Computed values

Q: What does TPSS give for ordered Na₂Se₀.₂₅S₀.₇₅ (Pm3̄m)?
A: The formation energy is -1.13 eV per atom.

Task: estimate the HSE06 hybrid DFT result for HfNb₂TaC₄ (Pmmm).
Answer: density of states within about 0.2 eV of the Fermi level 0.284 states/eV per atom

Q: What does DFT-LDA give for NaScS₂ (P3̄m1)?
A: The elastic constant C33 is 115.9 GPa, the elastic constant C44 is 30.37 GPa, the Poisson's ratio (Hill average) is 0.247, the longitudinal speed of sound in a polycrystal is 6.301 km/s, the transverse speed of sound in a polycrystal is 3.651 km/s and the elastic Debye temperature is 450.9 K.

Task: estimate the PET-OMat-S (machine-learned potential) result for ScZr₄TaSi₄ (P4/m).
Answer: volume 18.3 Å³ per atom

Q: What does TPSSh give for ordered In₀.₂₅Ga₀.₇₅P₀.₂₅As₀.₇₅ (Amm2)?
A: The theoretical band gap is 0.76 eV.

Task: estimate the DFT (PBEsol) result for CaLuS2 (P4/mmm).
Answer: bulk modulus 87 GPa

Task: estimate the HSEsol result for W2MnCr3 (Amm2).
Answer: volume 12.4 Å³ per atom

Task: estimate the r²SCAN+D3(BJ) result for ordered InGaTe₂.₅S₀.₅ (Cm).
Answer: density 5.629 g/cm³, mean distance to the nearest neighbour 2.605 Å, lattice constant a 21.70 Å, lattice constant b 4.122 Å, lattice constant c 6.882 Å and β of the conventional cell 95.26 °

Task: estimate the HSE06 hybrid DFT result for Y₃In (P4/mmm).
Answer: density of states within about 0.2 eV of the Fermi level 0.805 states/eV per atom and mean Fermi velocity 2.670 10⁵ m/s

Task: estimate the DFT (PBEsol) result for SrSnH₆ (Fm3̄m).
Answer: theoretical band gap 1.43 eV

Q: What does optB88-vdW give for PdCo8 (I4/mmm)?
A: The density of states within about 0.2 eV of the Fermi level is 1.132 states/eV per atom, the spin polarisation near the Fermi level is -74.36 % and the largest spin moment on one atom is 1.676 μB.

Q: What does rVV10 give for 2H β-GaSe (ε = +1.5% along [11̄00], all other strain components zero)?
A: The lowest optical phonon at the zone centre (negative if imaginary) is 16.67 cm⁻¹.